According to LAK ΔSCF on r2SCAN geometries, an In atom (with a share of the trapped electrons; neighbours O at 2.10, 2.18 and 2.29 Å; nearest metal Ga at 2.64 Å; 1.36 Å from the defect) at an O vacancy (charge 0; the missing O was bonded to 1 In, 1 Ga and 1 Zn; nearest metals In at 1.4 Å, Ga at 1.6 Å, Zn at 2.3 Å, Zn at 2.8 Å and Zn at 3.0 Å) in amorphous InGaZnO4 (remark: not checked against measurements; a learned potential made the glass) has a ΔBE(In 3d) relative to the In mean in the defect-free film of 0.21 eV.